Relaxed structures from a DFT study of the reaction N-H* + NiCp2 → N-Ni(C5H5)* + CpH (first ligand exchange) on β-Si3N4(0001) with 6.0 NH2 and 6.0 NH per nm²

They can include metastable forms and reference structures, such as a clean host or a free molecule. Learned potentials proposed many of the starting structures, and made any amorphous part.

A slab (C5H49N69NiSi45, net moment 2 μB), relaxed in r2SCAN+rVV10 with the first 60 atoms held:
169
Lattice="13.1581 0 0 -6.5791 11.3953 0 0 0 27.5" pbc="T T F"
H 10.907 0.976 6
H 6.859 1.361 6
H 1.971 1.461 6
H 4.328 4.775 6
H 0.28 5.159 6
H 8.55 5.26 6
H -2.251 8.573 6
H 6.859 8.958 6
H 1.971 9.058 6
H 4.546 1.866 6.36
H -0.657 2.727 6.36
H 9.269 3.005 6.359
H -2.033 5.664 6.36
H 5.922 6.525 6.36
H 2.689 6.803 6.359
H 4.546 9.463 6.36
H -0.657 10.323 6.36
H -3.89 10.602 6.359
N 8.772 0 7.197
Si 10.487 0.212 7.197
Si 7.731 1.379 7.197
Si 1.52 2.207 7.197
N -0.203 2.392 7.197
N 4.609 2.426 7.197
N 8.752 2.779 7.197
N 2.193 3.798 7.197
Si 3.908 4.011 7.197
Si 1.152 5.177 7.197
Si 8.099 6.006 7.197
N -1.97 6.225 7.197
N 6.376 6.191 7.197
N 2.173 6.577 7.197
N -4.386 7.597 7.197
Si -2.672 7.809 7.197
Si 7.731 8.975 7.197
Si 1.52 9.804 7.197
N -0.203 9.989 7.197
N 4.609 10.023 7.197
N -4.406 10.375 7.197
N 4.386 0 8.649
N 10.985 1.02 8.649
N 1.97 1.372 8.649
N 6.783 1.406 8.649
Si 5.059 1.591 8.649
Si -1.152 2.42 8.649
Si 9.251 3.586 8.649
N -2.193 3.799 8.649
N 4.406 4.818 8.649
N 0.203 5.205 8.649
N 8.549 5.171 8.649
Si -1.52 5.389 8.649
Si 5.427 6.218 8.649
Si 2.672 7.384 8.649
N 4.386 7.597 8.649
N -2.173 8.617 8.649
N 1.97 8.969 8.649
N 6.782 9.003 8.649
Si 5.059 9.188 8.649
Si -1.152 10.017 8.649
Si -3.908 11.183 8.649
N 8.768 0.001 10.127
Si 10.492 0.205 10.104
Si 7.738 1.392 10.103
Si 1.505 2.205 10.103
N -0.217 2.397 10.093
N 4.616 2.407 10.098
N 8.754 2.799 10.096
N 2.193 3.796 10.133
Si 3.914 3.996 10.101
Si 1.158 5.186 10.102
Si 8.087 6.007 10.103
N -1.96 6.216 10.094
N 6.36 6.19 10.098
N 2.187 6.585 10.092
N -4.383 7.597 10.13
Si -2.663 7.8 10.103
Si 7.737 8.984 10.094
Si 1.508 9.807 10.092
N -0.22 9.983 10.1
N 4.612 10.012 10.089
N -4.396 10.386 10.097
N 10.963 1.035 11.542
Si 2.675 7.393 11.549
N 1.968 8.967 11.534
N 6.784 8.993 11.53
N 1.957 1.371 11.557
N 6.795 1.416 11.558
Si 5.076 1.577 11.559
Si -1.17 2.414 11.55
Si 9.247 3.604 11.559
N -2.194 3.809 11.65
N 4.407 4.801 11.555
N 0.213 5.226 11.556
N 8.532 5.18 11.56
Si -1.508 5.393 11.559
Si 5.415 6.208 11.558
N -2.171 8.599 11.566
Si 5.06 9.224 11.58
Si -1.147 9.993 11.574
Si -3.912 11.19 11.563
N 4.39 7.602 11.683
N -2.187 11.38 11.672
N -0.157 2.421 12.928
N 4.564 2.445 12.938
N 8.748 2.743 12.948
N 6.421 6.195 12.943
N -2.026 6.257 12.943
N 2.183 6.513 12.936
N 4.579 10.073 12.938
N -4.434 10.315 12.946
Si 10.513 0.213 13.017
Si 7.73 1.372 13.02
Si 1.534 2.205 13.017
Si 3.896 4.013 13.012
Si 1.139 5.154 13.017
Si 8.116 5.996 13.03
Si -2.697 7.826 13.026
Si 7.699 8.945 12.98
Si 1.598 9.83 12.978
N -0.114 9.989 12.955
N 8.788 0.02 13.179
N 2.191 3.796 13.178
N 8.75 7.596 13.192
H 4.145 1.816 13.622
H 9.52 2.664 13.612
H -0.505 3.082 13.621
H -2.433 5.619 13.626
H 2.967 6.411 13.583
H -3.671 10.242 13.62
H -0.438 10.692 13.622
H 6.001 6.716 13.706
N 10.917 1.155 14.421
N 6.725 1.28 14.426
N 2.103 1.384 14.426
N 4.33 4.906 14.428
N 0.144 5.095 14.425
N 8.673 5.185 14.445
H 1.867 7.977 14.366
N -2.27 8.743 14.425
N 2.227 8.931 14.366
N 6.617 8.999 14.38
Ni 4.441 8.875 14.463
H 1.826 0.424 14.566
H 11.897 1.349 14.564
H 6.049 2.018 14.561
H 8.396 4.223 14.582
H 5.311 5.04 14.622
H -0.528 5.836 14.564
H -1.295 8.963 14.564
H 6.487 9.972 14.647
H 6.998 8.53 15.2
H 1.952 9.382 15.233
H 10.505 0.787 15.27
H 7.231 1.088 15.28
H 2.054 1.916 15.283
H 3.835 4.628 15.264
H 0.623 4.859 15.282
H 8.619 5.721 15.3
H -2.717 8.454 15.283
H 3.345 7.219 16.102
C 4.231 7.786 16.352
C 4.293 9.197 16.62
H 5.715 6.179 16.74
H 3.454 9.881 16.652
C 5.444 7.224 16.807
C 5.542 9.452 17.246
C 6.239 8.246 17.357
H 5.895 10.425 17.562
H 7.234 8.125 17.766

A slab (C5H49N69NiSi45), relaxed in r2SCAN+rVV10 with the first 60 atoms held:
169
Lattice="13.1581 0 0 -6.5791 11.3953 0 0 0 27.5" pbc="T T F"
H 10.907 0.976 6
H 6.859 1.361 6
H 1.971 1.461 6
H 4.328 4.775 6
H 0.28 5.159 6
H 8.55 5.26 6
H -2.251 8.573 6
H 6.859 8.958 6
H 1.971 9.058 6
H 4.546 1.866 6.36
H -0.657 2.727 6.36
H 9.269 3.005 6.359
H -2.033 5.664 6.36
H 5.922 6.525 6.36
H 2.689 6.803 6.359
H 4.546 9.463 6.36
H -0.657 10.323 6.36
H -3.89 10.602 6.359
N 8.772 0 7.197
Si 10.487 0.212 7.197
Si 7.731 1.379 7.197
Si 1.52 2.207 7.197
N -0.203 2.392 7.197
N 4.609 2.426 7.197
N 8.752 2.779 7.197
N 2.193 3.798 7.197
Si 3.908 4.011 7.197
Si 1.152 5.177 7.197
Si 8.099 6.006 7.197
N -1.97 6.225 7.197
N 6.376 6.191 7.197
N 2.173 6.577 7.197
N -4.386 7.597 7.197
Si -2.672 7.809 7.197
Si 7.731 8.975 7.197
Si 1.52 9.804 7.197
N -0.203 9.989 7.197
N 4.609 10.023 7.197
N -4.406 10.375 7.197
N 4.386 0 8.649
N 10.985 1.02 8.649
N 1.97 1.372 8.649
N 6.783 1.406 8.649
Si 5.059 1.591 8.649
Si -1.152 2.42 8.649
Si 9.251 3.586 8.649
N -2.193 3.799 8.649
N 4.406 4.818 8.649
N 0.203 5.205 8.649
N 8.549 5.171 8.649
Si -1.52 5.389 8.649
Si 5.427 6.218 8.649
Si 2.672 7.384 8.649
N 4.386 7.597 8.649
N -2.173 8.617 8.649
N 1.97 8.969 8.649
N 6.782 9.003 8.649
Si 5.059 9.188 8.649
Si -1.152 10.017 8.649
Si -3.908 11.183 8.649
N 8.774 0 10.133
Si 10.492 0.199 10.092
Si 7.736 1.39 10.103
Si 1.508 2.207 10.103
N -0.219 2.393 10.094
N 4.619 2.412 10.096
N 8.763 2.789 10.098
N 2.193 3.798 10.129
Si 3.915 3.997 10.103
Si 1.158 5.188 10.101
Si 8.082 6.007 10.103
N -1.963 6.213 10.092
N 6.358 6.187 10.095
N 2.176 6.592 10.094
N 8.771 7.595 10.125
Si -2.669 7.798 10.102
Si 7.743 8.989 10.104
Si 1.504 9.804 10.103
N -0.22 9.988 10.098
N 4.613 10.008 10.097
N -4.396 10.39 10.093
N 10.997 1.004 11.55
Si 5.1 9.158 11.535
N 4.384 0 11.65
N 1.943 1.374 11.557
N 6.796 1.416 11.56
Si 5.072 1.585 11.561
Si -1.16 2.423 11.553
Si 9.246 3.609 11.554
N -2.195 3.806 11.648
N 4.411 4.796 11.559
N 0.214 5.219 11.555
N 8.524 5.175 11.56
Si -1.505 5.397 11.556
Si 5.415 6.199 11.56
Si 2.664 7.399 11.555
N 4.383 7.592 11.636
N -2.175 8.598 11.555
N 1.959 8.98 11.56
N 6.802 9.022 11.551
Si -1.173 10.001 11.558
Si -3.918 11.192 11.564
N -0.169 2.447 12.947
N 4.563 2.45 12.944
N 8.765 2.705 12.927
N 6.409 6.226 12.945
N -2.023 6.26 12.935
N 2.171 6.527 12.938
N -0.169 9.995 12.943
N 4.561 10.019 12.95
N -4.413 10.315 12.934
Si 10.434 0.216 12.968
Si 7.713 1.36 13.029
Si 1.534 2.204 13.024
Si 3.895 4.023 13.025
Si 1.147 5.163 13.017
Si 8.103 6.017 13.022
Si -2.7 7.833 13.025
Si 1.516 9.787 13.032
Si 7.687 8.968 13.063
N 2.189 3.796 13.175
N 8.759 7.599 13.178
N 2.18 11.384 13.176
H 3.998 9.36 13.506
H 4.145 1.815 13.625
H -0.451 3.204 13.576
H -2.412 5.624 13.628
H 2.93 6.474 13.617
H 6.1 6.963 13.591
H 9.359 2.895 13.725
H -3.694 10.33 13.654
H -0.53 10.632 13.651
H 11.902 1.492 14.332
N 11.186 0.777 14.44
N 6.744 1.299 14.445
N 2.09 1.371 14.428
N 4.319 4.937 14.424
N 0.136 5.081 14.416
N 8.645 5.167 14.436
N -2.257 8.717 14.438
N 6.607 8.922 14.375
N 2.127 8.99 14.422
H 5.284 5.206 14.549
H 1.668 0.467 14.605
H 6.056 2.019 14.606
H -0.517 5.836 14.571
H 1.877 8.038 14.631
H -1.28 8.873 14.634
Ni 5.625 10.485 14.577
H 8.168 4.303 14.656
H 7.055 8.599 15.229
H 2.346 9.537 15.242
H 10.66 0.916 15.298
H 7.203 1.006 15.295
H 2.039 1.936 15.266
H 3.895 4.634 15.289
H 0.611 4.824 15.271
H 8.667 5.758 15.256
H -2.77 8.474 15.274
H -5.823 10.399 16.401
C 6.336 10.822 16.443
H 5.042 8.979 16.684
C 5.156 10.047 16.814
H 0.229 1.579 16.904
C 12.687 0.756 16.961
C 4.257 10.895 17.437
C 11.432 0.799 17.53
H 3.276 10.624 17.807
H 10.969 1.668 17.98

A slab (C5H49N69NiSi45, net moment 2 μB), relaxed in r2SCAN+rVV10 with the first 60 atoms held:
169
Lattice="13.1581 0 0 -6.5791 11.3953 0 0 0 27.5" pbc="T T F"
H 10.907 0.976 6
H 6.859 1.361 6
H 1.971 1.461 6
H 4.328 4.775 6
H 0.28 5.159 6
H 8.55 5.26 6
H -2.251 8.573 6
H 6.859 8.958 6
H 1.971 9.058 6
H 4.546 1.866 6.36
H -0.657 2.727 6.36
H 9.269 3.005 6.359
H -2.033 5.664 6.36
H 5.922 6.525 6.36
H 2.689 6.803 6.359
H 4.546 9.463 6.36
H -0.657 10.323 6.36
H -3.89 10.602 6.359
N 8.772 0 7.197
Si 10.487 0.212 7.197
Si 7.731 1.379 7.197
Si 1.52 2.207 7.197
N -0.203 2.392 7.197
N 4.609 2.426 7.197
N 8.752 2.779 7.197
N 2.193 3.798 7.197
Si 3.908 4.011 7.197
Si 1.152 5.177 7.197
Si 8.099 6.006 7.197
N -1.97 6.225 7.197
N 6.376 6.191 7.197
N 2.173 6.577 7.197
N -4.386 7.597 7.197
Si -2.672 7.809 7.197
Si 7.731 8.975 7.197
Si 1.52 9.804 7.197
N -0.203 9.989 7.197
N 4.609 10.023 7.197
N -4.406 10.375 7.197
N 4.386 0 8.649
N 10.985 1.02 8.649
N 1.97 1.372 8.649
N 6.783 1.406 8.649
Si 5.059 1.591 8.649
Si -1.152 2.42 8.649
Si 9.251 3.586 8.649
N -2.193 3.799 8.649
N 4.406 4.818 8.649
N 0.203 5.205 8.649
N 8.549 5.171 8.649
Si -1.52 5.389 8.649
Si 5.427 6.218 8.649
Si 2.672 7.384 8.649
N 4.386 7.597 8.649
N -2.173 8.617 8.649
N 1.97 8.969 8.649
N 6.782 9.003 8.649
Si 5.059 9.188 8.649
Si -1.152 10.017 8.649
Si -3.908 11.183 8.649
N 8.776 0.001 10.134
Si 10.496 0.196 10.096
Si 7.738 1.39 10.103
Si 1.508 2.207 10.103
N -0.219 2.392 10.094
N 4.622 2.414 10.096
N 8.763 2.79 10.098
N 2.194 3.798 10.13
Si 3.916 3.998 10.104
Si 1.159 5.186 10.1
Si 8.083 6.009 10.102
N -1.965 6.212 10.092
N 6.358 6.189 10.096
N 2.177 6.59 10.092
N 8.768 7.598 10.129
Si -2.669 7.799 10.101
Si 7.737 8.992 10.112
Si 1.504 9.805 10.1
N -0.218 9.993 10.093
N 4.615 10.005 10.098
N -4.398 10.39 10.092
Si 5.088 9.162 11.547
N 4.39 0.006 11.637
N 11.007 0.992 11.558
N 1.945 1.373 11.558
N 6.802 1.421 11.563
Si 5.079 1.589 11.559
Si -1.162 2.418 11.552
Si 9.245 3.609 11.554
N -2.195 3.803 11.647
N 4.414 4.794 11.561
N 0.215 5.215 11.553
N 8.524 5.176 11.559
Si -1.504 5.393 11.554
Si 5.415 6.201 11.559
Si 2.66 7.398 11.552
N 4.38 7.589 11.636
N -2.165 8.598 11.55
N 1.947 8.975 11.555
N 6.797 9.035 11.571
Si -1.17 10.006 11.55
Si -3.908 11.196 11.554
N 4.566 2.448 12.944
N -0.164 2.454 12.942
N 8.764 2.712 12.931
N 6.416 6.236 12.944
N -2.016 6.257 12.934
N 2.174 6.518 12.932
N -0.171 10.014 12.935
N -4.38 10.313 12.923
Si 10.448 0.206 12.988
Si 7.719 1.362 13.032
Si 1.537 2.203 13.024
Si 3.898 4.021 13.026
Si 1.148 5.159 13.015
Si 8.113 6.024 13.02
Si -2.687 7.832 13.019
Si 1.512 9.795 13.022
N 4.512 9.992 12.951
Si 7.708 8.98 13.071
N 2.192 3.793 13.182
N -4.385 7.602 13.168
N 2.185 11.388 13.187
H 3.915 9.338 13.474
H 4.155 1.814 13.629
H -0.447 3.212 13.568
H -2.417 5.624 13.625
H 2.931 6.474 13.614
H 6.091 6.935 13.614
H -3.644 10.304 13.626
H -0.527 10.659 13.638
H 9.395 2.864 13.709
H 11.946 1.486 14.284
N 11.191 0.822 14.441
N 6.747 1.301 14.449
N 2.072 1.359 14.429
N 4.328 4.933 14.427
N 0.138 5.082 14.416
N 8.652 5.176 14.434
N -2.241 8.717 14.432
N 2.095 8.964 14.4
N 6.745 9.02 14.469
H 1.737 0.413 14.555
H 6.069 2.029 14.614
H 8.202 4.294 14.637
H 5.299 5.174 14.558
H -0.52 5.834 14.56
H 1.817 8.015 14.589
H -1.263 8.884 14.612
Ni 5.479 10.365 14.865
H 2.301 9.5 15.229
H 7.221 1.017 15.295
H 10.633 1.063 15.257
H 1.974 1.886 15.287
H 3.9 4.623 15.289
H 0.621 4.845 15.272
H 8.653 5.759 15.261
H -2.734 8.454 15.273
H 7.298 8.699 15.26
H 4.251 8.827 16.574
C 4.411 9.885 16.74
H 2.335 10.69 16.944
C 5.671 10.496 17.046
C 3.404 10.842 17.034
H 6.616 9.979 17.15
C 11.986 0.414 17.5
C 10.597 0.622 17.49
H -0.425 1.137 17.797
H 10.089 1.535 17.774

A slab (C5H49N69NiSi45), relaxed in r2SCAN+rVV10 with the first 60 atoms held:
169
Lattice="13.1581 0 0 -6.5791 11.3953 0 0 0 27.5" pbc="T T F"
H 10.907 0.976 6
H 6.859 1.361 6
H 1.971 1.461 6
H 4.328 4.775 6
H 0.28 5.159 6
H 8.55 5.26 6
H -2.251 8.573 6
H 6.859 8.958 6
H 1.971 9.058 6
H 4.546 1.866 6.36
H -0.657 2.727 6.36
H 9.268 3.005 6.359
H -2.033 5.664 6.36
H 5.922 6.525 6.36
H 2.69 6.803 6.359
H 4.546 9.463 6.36
H -0.657 10.323 6.36
H -3.89 10.602 6.359
N 8.772 0 7.197
Si 10.487 0.212 7.197
Si 7.731 1.378 7.197
Si 1.52 2.207 7.197
N -0.203 2.392 7.197
N 4.609 2.426 7.197
N 8.752 2.779 7.197
N 2.193 3.798 7.197
Si 3.908 4.011 7.197
Si 1.152 5.177 7.197
Si 8.099 6.006 7.197
N -1.97 6.225 7.197
N 6.376 6.19 7.197
N 2.173 6.577 7.197
N -4.386 7.597 7.197
Si -2.672 7.809 7.197
Si 7.731 8.975 7.197
Si 1.52 9.804 7.197
N -0.203 9.989 7.197
N 4.609 10.023 7.197
N -4.406 10.375 7.197
N 4.386 0 8.649
N 10.985 1.02 8.649
N 1.97 1.372 8.649
N 6.782 1.406 8.649
Si 5.059 1.591 8.649
Si -1.152 2.42 8.649
Si 9.251 3.586 8.649
N -2.193 3.798 8.649
N 4.406 4.818 8.649
N 0.203 5.205 8.649
N 8.549 5.171 8.649
Si -1.52 5.39 8.649
Si 5.427 6.218 8.649
Si 2.672 7.384 8.649
N 4.386 7.597 8.649
N -2.173 8.617 8.649
N 1.97 8.969 8.649
N 6.782 9.003 8.649
Si 5.059 9.188 8.649
Si -1.152 10.017 8.649
Si -3.908 11.183 8.649
N 8.772 0.002 10.118
Si 10.493 0.201 10.092
Si 7.738 1.388 10.101
Si 1.505 2.205 10.103
N -0.219 2.397 10.095
N 4.615 2.407 10.1
N 8.755 2.797 10.097
N 2.191 3.795 10.128
Si 3.911 3.994 10.101
Si 1.161 5.189 10.1
Si 8.093 6.007 10.099
N -1.956 6.216 10.095
N 6.366 6.181 10.097
N 2.178 6.592 10.096
N -4.381 7.596 10.118
Si -2.664 7.799 10.101
Si 7.739 8.979 10.091
Si 1.509 9.806 10.105
N -0.22 9.987 10.099
N 4.618 10.01 10.102
N -4.404 10.389 10.1
N 10.956 1.047 11.534
Si -1.169 2.422 11.549
Si 5.408 6.2 11.545
N 6.793 8.963 11.532
N 1.94 1.371 11.563
N 6.797 1.411 11.556
Si 5.077 1.577 11.561
Si 9.251 3.607 11.551
N 4.394 4.797 11.558
N 0.219 5.22 11.556
N 8.563 5.191 11.551
Si -1.5 5.399 11.558
Si 2.672 7.41 11.553
N 4.387 7.587 11.631
N -2.178 8.6 11.558
N 1.972 8.986 11.558
Si 5.071 9.188 11.588
Si -1.161 9.998 11.564
Si -3.924 11.19 11.571
N -2.191 3.814 11.657
N -2.201 11.387 11.668
Si 10.475 0.156 12.939
N 4.575 2.448 12.947
N 8.734 2.735 12.932
N 6.423 6.154 12.922
N -1.999 6.265 12.946
N 2.175 6.529 12.936
N -0.151 9.978 12.941
Si 7.729 1.349 13.02
Si 1.528 2.207 13.025
N -0.176 2.441 12.953
Si 3.89 4.009 13.014
Si 1.149 5.17 13.016
Si 8.117 5.991 13.022
Si -2.68 7.831 13.028
Si 7.718 8.926 12.972
Si 1.547 9.794 13.048
N 4.64 10.055 12.962
N -4.446 10.308 12.954
N 2.207 11.393 13.141
N 2.186 3.8 13.174
N 8.77 7.582 13.173
H 4.151 1.815 13.626
H -0.455 3.21 13.567
H -2.384 5.629 13.641
H 9.379 2.863 13.702
H 2.88 6.582 13.663
H -3.706 10.285 13.655
H -0.515 10.603 13.656
H 5.882 6.175 13.776
H 11.881 1.487 14.339
H 5.929 8.162 14.263
N 6.779 1.267 14.445
N 2.106 1.381 14.421
N 0.149 5.088 14.426
N -2.276 8.729 14.441
N 6.608 8.911 14.367
N 11.177 0.759 14.456
N 4.372 4.856 14.466
N 8.632 5.178 14.458
N 1.915 9.048 14.547
H 1.716 0.465 14.604
H -0.494 5.849 14.591
H 1.607 8.092 14.65
Ni 5.593 10.477 14.572
H 6.05 1.928 14.653
H 8.225 4.28 14.671
H -1.309 8.911 14.66
H 5.288 4.615 14.823
H 2.884 9.124 14.838
H 10.555 0.958 15.23
H 3.703 4.744 15.216
H 7.152 0.794 15.252
H 2.084 1.937 15.265
H 0.628 4.821 15.275
H 8.665 5.767 15.279
H -2.821 8.526 15.267
H 7.107 8.755 15.253
H -0.129 0.757 16.238
C 6.508 11.075 16.349
H -4.428 10.788 16.53
C -5.427 10.409 16.702
C 5.432 10.25 16.864
H 4.384 10.518 16.905
C 7.409 9.215 17.332
C 5.992 9.111 17.434
H 8.117 8.486 17.707
H 5.448 8.286 17.872

A slab (C5H49N69NiSi45, net moment 2 μB), relaxed in r2SCAN+rVV10 with the first 60 atoms held:
169
Lattice="13.1581 0 0 -6.5791 11.3953 0 0 0 27.5" pbc="T T F"
H 10.907 0.976 6
H 6.859 1.361 6
H 1.971 1.461 6
H 4.328 4.775 6
H 0.28 5.159 6
H 8.55 5.26 6
H -2.251 8.573 6
H 6.859 8.958 6
H 1.971 9.058 6
H 4.546 1.866 6.36
H -0.657 2.727 6.36
H 9.268 3.005 6.359
H -2.033 5.664 6.36
H 5.922 6.525 6.36
H 2.69 6.803 6.359
H 4.546 9.463 6.36
H -0.657 10.323 6.36
H -3.89 10.602 6.359
N 8.772 0 7.197
Si 10.487 0.212 7.197
Si 7.731 1.378 7.197
Si 1.52 2.207 7.197
N -0.203 2.392 7.197
N 4.609 2.426 7.197
N 8.752 2.779 7.197
N 2.193 3.798 7.197
Si 3.908 4.011 7.197
Si 1.152 5.177 7.197
Si 8.099 6.006 7.197
N -1.97 6.225 7.197
N 6.376 6.19 7.197
N 2.173 6.577 7.197
N -4.386 7.597 7.197
Si -2.672 7.809 7.197
Si 7.731 8.975 7.197
Si 1.52 9.804 7.197
N -0.203 9.989 7.197
N 4.609 10.023 7.197
N -4.406 10.375 7.197
N 4.386 0 8.649
N 10.985 1.02 8.649
N 1.97 1.372 8.649
N 6.782 1.406 8.649
Si 5.059 1.591 8.649
Si -1.152 2.42 8.649
Si 9.251 3.586 8.649
N -2.193 3.798 8.649
N 4.406 4.818 8.649
N 0.203 5.205 8.649
N 8.549 5.171 8.649
Si -1.52 5.39 8.649
Si 5.427 6.218 8.649
Si 2.672 7.384 8.649
N 4.386 7.597 8.649
N -2.173 8.617 8.649
N 1.97 8.969 8.649
N 6.782 9.003 8.649
Si 5.059 9.188 8.649
Si -1.152 10.017 8.649
Si -3.908 11.183 8.649
N 8.772 0.001 10.116
Si 10.493 0.2 10.092
Si 7.738 1.387 10.099
Si 1.506 2.205 10.104
N -0.217 2.397 10.093
N 4.613 2.409 10.098
N 8.754 2.794 10.093
N 2.192 3.795 10.129
Si 3.912 3.997 10.102
Si 1.163 5.189 10.099
Si 8.092 6.008 10.098
N -1.956 6.215 10.095
N 6.364 6.186 10.098
N 2.182 6.591 10.098
N -4.383 7.597 10.117
Si -2.665 7.798 10.1
Si 7.734 8.98 10.096
Si 1.509 9.806 10.104
N -0.219 9.989 10.097
N 4.621 10.01 10.107
N -4.405 10.388 10.101
N 10.951 1.052 11.525
Si -1.168 2.42 11.546
Si 9.251 3.603 11.546
N 8.566 5.186 11.543
Si 5.409 6.208 11.549
N 6.793 8.967 11.545
N 1.943 1.37 11.564
N 6.792 1.411 11.551
Si 5.074 1.578 11.558
N 4.394 4.804 11.558
N 0.222 5.215 11.555
Si -1.496 5.393 11.556
Si 2.671 7.411 11.557
N -2.171 8.598 11.553
N 1.966 8.985 11.558
Si 5.068 9.204 11.606
Si -1.161 9.999 11.56
Si -3.924 11.188 11.571
N -2.19 3.81 11.657
N 4.386 7.599 11.654
N -2.202 11.387 11.665
N -0.171 2.434 12.946
N 4.576 2.45 12.944
N 8.723 2.738 12.929
N 6.433 6.152 12.92
N -1.979 6.258 12.949
N 2.173 6.526 12.938
N -0.159 9.978 12.941
Si 10.462 0.196 12.952
Si 7.719 1.351 13.016
Si 1.53 2.204 13.026
Si 3.892 4.011 13.012
Si 1.148 5.166 13.016
Si 8.128 5.985 13.014
Si -2.662 7.821 13.02
Si 7.738 8.912 12.976
Si 1.538 9.799 13.043
N 4.659 10.104 12.976
N -4.439 10.308 12.959
N -4.363 7.568 13.147
N 2.193 11.394 13.133
N 2.188 3.798 13.177
H 4.158 1.818 13.627
H -0.456 3.194 13.569
H -2.377 5.623 13.638
H -3.687 10.278 13.649
H -0.519 10.613 13.65
H 9.402 2.823 13.676
H 2.883 6.573 13.661
H 5.893 6.17 13.775
H 6.058 8.097 14.342
N 6.768 1.267 14.442
N 2.101 1.384 14.433
H 11.775 1.6 14.382
N 0.153 5.08 14.43
N -2.267 8.722 14.438
N 6.707 8.875 14.407
N 11.034 0.912 14.454
N 4.378 4.856 14.465
N 8.645 5.175 14.451
N 1.907 9.046 14.54
H 1.73 0.464 14.626
H -0.492 5.839 14.596
H 1.616 8.083 14.626
H -1.297 8.913 14.64
H 6.053 1.939 14.66
H 8.257 4.266 14.653
Ni 5.508 10.441 14.703
H 5.296 4.613 14.816
H 2.87 9.134 14.845
H 7.147 0.792 15.246
H 10.354 1.152 15.162
H 3.712 4.739 15.218
H 2.074 1.95 15.271
H 0.64 4.819 15.276
H 8.666 5.759 15.276
H -2.775 8.458 15.271
H 7.24 8.738 15.268
H -0.222 0.87 16.423
C 6.381 11.204 16.628
C 5.241 10.363 16.85
H 4.211 10.692 16.914
H -4.608 10.825 16.932
C -5.629 10.472 16.997
C 5.728 9.13 17.363
C 7.123 9.199 17.447
H 5.115 8.28 17.631
H 7.779 8.407 17.784
